According to HSE06 hybrid DFT, ZrTiAg (space group P4/mmm, No. 123) has an incompressibility of 111 GPa.